When intermetallic Ca6MgNi in R-3m is calculated with r2SCAN meta-GGA, the ε″ (interband, 3 eV) is 2.3 and the ε″ (interband, 5 eV) is 2.4.
We ran r2SCAN meta-GGA on the 193Ir Mössbauer spectrum of HfZrMnIr in F-43m and found that its isomer shift at Ir nuclei with respect to a metallic Ir absorber is 1.80 mm/s and its Mössbauer quadrupole splitting of iridium is 0.00 mm/s.
When CaSc2Pd4Ga in R-3m is calculated with r2SCAN meta-GGA, the volume per atom is 18.0 Å³ per atom.
We ran r2SCAN+rVV10 on the strontium tin selenide SrSn3Se4 in Pm and found that its elastic stiffness C46 is 0.1 GPa.
When the strontium calcium magnesium fluoride SrCaMgF6 in P-31c is calculated with r2SCAN with spin–orbit coupling, the magnitude of the valence-band spin splitting is 0.00 meV, the spin-splitting parameter α of the valence band is 0.00 eV Å, the conduction-band spin splitting is 0.00 meV and the spin-splitting parameter α of the conduction band is 0.00 eV Å.
When intermetallic InSn5 in P-1 is calculated with r2SCAN meta-GGA, the modulus of rigidity is 22.8 GPa, the Young's modulus E is 59.7 GPa, the Poisson's ratio σ is 0.31, the theoretical density is 7.18 g/cm³, the bulk modulus is 51.3 GPa and the universal anisotropic index is 2.6.
When intermetallic MgRh2 in Cm is calculated with r2SCAN meta-GGA, the ε″ (interband, 0.5 eV) is 123, the ε″ (interband, 0.75 eV) is 77, the ε″ (interband, 1 eV) is 55, the ε″ (interband, 1.25 eV) is 42, the ε″ (interband, 1.5 eV) is 34 and the ε″ (interband, 2 eV) is 25.
When MnPt2Cu in I4/mmm is calculated with r2SCAN meta-GGA, the elastic stiffness C11 is 272 GPa, the elastic stiffness C12 is 159 GPa, the elastic stiffness C13 is 160 GPa, the elastic stiffness C33 is 242 GPa, the elastic stiffness C44 is 99.6 GPa and the elastic stiffness C66 is 119 GPa.
We ran r2SCAN shifted to the HSE06 gap on La3Ga5O12 in Ia-3d and found that its absorption threshold for vertical transitions at α = 10 μm⁻¹ is 6.20 eV, its absorption coefficient at 589 nm from direct transitions is 0.00 per μm and its ideal solar cell efficiency for a 0.5 μm thick absorber with direct absorption only is 0.0 %.
When ZrVCu in Amm2 is calculated with r2SCAN meta-GGA, the free-carrier plasma frequency is 1.98 eV, the rms electron group velocity at EF is 1.55 ×10⁵ m/s, the product of resistivity and mean free path is 21.2 ×10⁻¹⁶ Ω m², the ωp,min is 1.88 eV, the maximum Drude plasma frequency is 2.06 eV and the best-axis ρλ is 19.8 ×10⁻¹⁶ Ω m².
When intermetallic Sc2Pt9Zn in P4/mmm is calculated with r2SCAN meta-GGA, the computed band gap is 0.00 eV.
We ran r2SCAN meta-GGA on the tantalum vanadium carbide TaVC in P3m1 and found that its resistivity–mean free path product along the worst axis is 24.5 ×10⁻¹⁶ Ω m².
We ran r2SCAN meta-GGA on intermetallic Sc2Ni4Ga3 in Cmce and found that its Re(ε) at 633 nm is -5.0 and its imaginary part of the dielectric constant at a wavelength of 633 nm is 18.
We ran r2SCAN+U on the strontium magnesium iron oxide SrMg30FeO32 in P4/mmm and found that its me* is 0.38 mₑ.
We ran r2SCAN meta-GGA on TiMoC2 in R-3m and found that its L* value is 71, its CIELAB a* (+ red, − green) is 6, its CIELAB b* (+ yellow, − blue) is -5 and its C* is 8.
When CaSbF5 in P21/c is calculated with r2SCAN shifted to the HSE06 gap, the refractive index extrapolated to infinite wavelength is 1.61, the high-frequency dielectric constant is 2.61, the refractive index at a wavelength of 589 nm is 1.63, the birefringence Δn at long wavelengths is 0.067, the birefringence value (Δn) at λ = 589 nm is 0.072 and the Abbe number (νd) is 45.